Computed values

the loss of one O atom from adsorbed HCOOH to the Mo(110) surface, leaving CHOH* and O*, at a CO precoverage of 7.1 per nm² (1.12 nm² cell) was studied in RPBE//rev-vdW-DF2 (remark: the barrier may be far too high, as the top wasn't joined to the reactant; no saddle, as the path falls straight to the products; the top lies below the separated reactants or products), where its energy of the proposed path's top above the adsorbed reactant equals -0.01 eV and its energy of the proposed path's top above the separately adsorbed products equals 0.84 eV.
Within r²SCAN ΔSCF, Ir in an interstitial position (Ir(i)) in α-Al2O3 (R-3c, No. 167) (charge +3, atom: Ir with 6 O at 1.98 to 2.08 Å and 2 Al at 2.26 to 2.56 Å, part of the defect) (remark: such values missed their lab check, which had only other elements; metastable, as the same atoms form a lower defect; the frozen core may make Ir's shifts too large) is found to have a core-level Ir 4f binding-energy shift (relative to Ir on Al's site at charge 0) of 1.93 eV, an initial-state part of the Ir 4f shift (relative to Ir on Al's site at charge 0) of 2.01 eV and a final-state (screening) part of the Ir 4f shift (relative to Ir on Al's site at charge 0) of -0.08 eV.
Within PBE0-D3(BJ)//ωB97X-D3(BJ), the metathesis reaction RhH2F4 + AlH3 → RhH3F3 + AlH2F in the gas phase (remark: not checked against measurements; a species has a lower, rearranged form; a species is a high-lying quartet, not what would really form) is found to have a reaction enthalpy at 298 K of -313.8 kJ/mol.
An Y–N defect pair (YZr–NO) in monoclinic ZrO2 (P21/c, No. 14) (charge -1, spin 1/2, on the O site with 4 Zr at a mean 2.21 Å, about C1 symmetry, nucleus: O with 3 Zr at 2.14 to 2.21 Å and 1 Y at 2.25 Å, 2.75 Å from the atom with the most spin) was studied in r²SCAN on HSE06 geometries (remark: this charge is never the stable one; in a test radical the isotropic part was over 25% off the all-electron value), where its isotropic ¹⁷O hyperfine coupling a equals -7.49 MHz and its axial ¹⁷O hyperfine coupling b (A∥ = a + 2b) equals -4.47 MHz.
The recoil ejection of Si from the surface of amorphous SiO2 with 1.4 free OH groups per nm² (kick along the outward normal to the Si atom, which has 4 Si-O bonds to the surface and lies 1.27 Å below the highest atom, 1.45 nm² cell at 0 K, one trajectory after a recoil of 23.43 eV) was studied in r²SCAN molecular dynamics (remark: a learned potential made the glass), where its gain in potential energy (at 43.38 fs) equals 18.37 eV, its gain in potential energy (at 55.38 fs) equals 18.82 eV, its gain in potential energy (at 71.88 fs) equals 19.07 eV and its gain in potential energy (at 88.38 fs) equals 19.41 eV.
Within optB88-vdW//rev-vdW-DF2, the splitting of surface-bound CH3CH2I into surface-bound C2H5 and one I adatom on Ru(0001) with C6H5C2H5 preadsorbed at an areal density of 1.3 nm⁻² (1.59 nm² cell, PhEt: ethylbenzene) (remark: the same calculation in rev-vdW-DF2 missed its lab check on clean surfaces' barriers; the clean surface's cell may differ in width) is found to have an energy of the transition state less that on the clean surface, both relative to the gas of 0.43 eV.
The band of the Ge-H stretch of GeH bonded to three Si (2 modes per cell) at the reacting site before the step H* + H* → H2(g) (at two top atoms that face each other across a trough (Ge-H and Ge-H)) on hydrogen-terminated Si(110) surface (1.3 nm² cell) was studied in PBEsol (remark: not checked against measurements; rough, from few k-points), where its infrared intensity (per cell, summed over both in-plane directions) equals 270 km/mol.
Within r²SCAN+rVV10//rev-vdW-DF2, the I-loss step SiHI3* → SiHI2* + I* on the ScSi(010) slab (Sc/Si-terminated, bulk cell edges c < a < b) (remark: the same calculation in rev-vdW-DF2 missed its lab check; it probably has a faster way to split; no saddle, as the path falls straight to the products; a reactant or product has no intact minimum) is found to have an energy of the proposed path's top relative to the gas-phase reactant of -4.30 eV.